Within r²SCAN+U, La2MnO6 [C2/c] is found to have a mean electron effective mass of 9.40 electron masses. Within r²SCAN+rVV10 shifted to the HSE06 gap, Tl4La3YS8 [R-3m] is found to have a refractive index at long wavelengths of 2.55, an electronic permittivity of 6.51, a refractive index at 589 nm of 2.74, a birefringence at long wavelengths of 0.024, a birefringence at 589 nm of 0.032 and an onset of direct absorption at 1 per μm of 3.15 eV. Within r²SCAN, TiNi9Si2 [P4/mmm] (remark: metallic, and in good metals electrons carry most of the heat) is found to have a bulk over shear modulus of 2.14, a longitudinal sound speed of 6.78 km/s, a transverse sound speed of 3.63 km/s, a mean sound speed of 4.06 km/s, a Debye temperature of 548 K and a minimum lattice thermal conductivity of 1.6 W/(m K). Within r²SCAN, Y2Cu3AuGa4 [P-4m2] is found to have a formation energy of -0.5 eV per atom. Within r²SCAN+rVV10, Pb2US4I [C2/m] is found to have a hole density of states mass of 1.1 m_e, an effective density of valence states at 300 K of 2.8e+19 per cm³ and a distance to the next valence band of its spin of 0.15 eV. Within r²SCAN+rVV10, NpSn2Cl8 [C2/m] is found to have an electrons per atom (filled shells, Cl 3p) of 5.3 and a band centre from the valence band top (filled shells, Cl 3p) of -2.51 eV. Sc3Zr5 [Pmm2] was studied in r²SCAN, where its elastic constant (C11) equals 146 GPa, its elastic constant (C12) equals 45.4 GPa, its elastic constant (C13) equals 47.0 GPa, its elastic constant (C22) equals 141 GPa, its elastic constant (C23) equals 48.5 GPa and its elastic constant (C33) equals 135 GPa. Within r²SCAN, BaCu3F9 [Amm2] is found to have a volume of 14 Å³ per atom. C12H8Br2N4Ni [Fdd2] was studied in r²SCAN+rVV10, where its electron mass (along c) equals 1.2 m_e. Ag7CrF12 [R-3] was studied in r²SCAN+U, where its computed whole band gap of the insulating spin equals 1.91 eV. Within r²SCAN, Ca2ScNpN4 [P2/m] is found to have a mean Bader basin volume (Ca) of 12.0 Å³, a mean Bader basin volume (Sc) of 9.3 Å³, a mean Bader basin volume (Np) of 15.8 Å³ and a mean Bader basin volume (N) of 15.5 Å³. Within r²SCAN, Ca2CuZn [P4/mmm] is found to have a states at the Fermi level per eV per atom of its element (Ca 3d) of 0.72, a states at the Fermi level per eV per atom of its element (Cu 3d) of 0.067 and a states at the Fermi level per eV per atom of its element (Zn 3d) of 0.006. Within r²SCAN, MnNiAl12 [Amm2] is found to have a nearest neighbours (Mn–Al) of 2.45 Å and a nearest neighbours (Ni–Al) of 2.46 Å. Within r²SCAN+rVV10 shifted to the HSE06 gap, BiPdCl6 [C2/m] is found to have a refractive index at long wavelengths of 2.49, an electronic permittivity of 6.22, a birefringence at long wavelengths of 0.684, a birefringence at 589 nm of 1.368, an onset of direct absorption at 1 per μm of 1.34 eV and a computed onset above band gap of 0.19 eV. Within r²SCAN, Pd7SnSe2 [I4/mmm] is found to have a resistivity times mean free path along worst axis of 22.7 ×10⁻¹⁶ Ω m². CaMn2Bi2 [P21/m] was studied in r²SCAN, where its formation energy equals -0.4 eV per atom. Within r²SCAN+U, Ac3Al2CrO9 [P-3m1] is found to have a largest spin moment within a sphere of 2.39 μB. The 155Gd Mössbauer spectrum of GdCuSnSe3 [Cmcm] was studied in r²SCAN, where its isomer shift against a source in SmPd3 (Gd) equals 0.56 mm/s, its quadrupole coupling (Gd) equals -1.07 mm/s, its field gradient Vzz (Gd) equals -2.44 ×10²¹ V/m² and its field gradient's asymmetry (Gd) equals 0.75. Within HSE06, LaIn3Se6 [P2_1/m] is found to have a computed least direct gap of 1.10 eV and a computed band gap with spin-orbit coupling of 0.99 eV. Zr2VSe4 [C2/m] was studied in r²SCAN, where its electrons per atom (filled shells, Zr 4d) equals 3.0, its electrons per atom (filled shells, V 3d) equals 3.8, its band centre from the Fermi level (filled shells, V 3d) equals -2.02 eV, its electrons per atom (filled shells, Se 4p) equals 4.6 and its band centre from the Fermi level (filled shells, Se 4p) equals -4.20 eV. Within r²SCAN, Ti3Pd4Al [Pmma] is found to have a mean Bader charge (Ti) of 1.33 e, a mean Bader charge (Pd) of -1.33 e and a mean Bader charge (Al) of 1.30 e. Within r²SCAN, CaLaB12 [Fm-3m] is found to have a permittivity at 633 nm (ε1) of 6.2 and a permittivity at 633 nm (ε2) of 0.83. Within r²SCAN, Pd3Au4Al4 [Immm] is found to have a unscreened plasma energy of free electrons of 5.23 eV, a least unscreened plasma energy over polarisations of 5.09 eV, a plasmonic quality −ε1/ε2 at 633 nm of 0.14, a sunlight absorbed by an opaque piece of 37 %, a daylight through a 10 nm film of 23 % and a width of hyperbolic range of 0.00 eV. Within r²SCAN, Y3Zn3Ga8 [Immm] is found to have a width of hyperbolic range of 0.00 eV and a mean interband ε2 from 800 to 2500 nm of 45. Within r²SCAN, V5Cr4Rh [P4/mmm] is found to have a formation energy of -0.1 eV per atom. Within r²SCAN, Ti6BTe2 [P-62m] is found to have a wavelength (dip in reflectance) of 440 nm and a reflectance (dip in reflectance) of 46 %. Y4SbTe3 [Cmmm] was studied in r²SCAN+rVV10, where its computed band gap with spin-orbit coupling equals 0.00 eV. Mg54Ag17 [Immm] was studied in r²SCAN, where its states at the Fermi level equals 0.32 per eV per atom. BaBiBSe4 [P2_1/m] was studied in r²SCAN+rVV10, where its electrons per atom (filled shells, Se 4p) equals 4.6 and its band centre from the valence band top (filled shells, Se 4p) equals -2.29 eV. MgNiGe2O6 [C2/c] was studied in r²SCAN+U, where its hole mass (along c) equals 1.8 m_e and its hole mass (along b) equals 8.4 m_e. SrBi2Se4 [R-3m] was studied in HSE06, where its computed least direct gap equals 1.21 eV, its computed band gap with spin-orbit coupling equals 0.52 eV and its computed least direct gap with spin-orbit coupling equals 0.52 eV. Within r²SCAN, Pd6Sn2Te [P-62m] is found to have a formation energy of -0.4 eV per atom.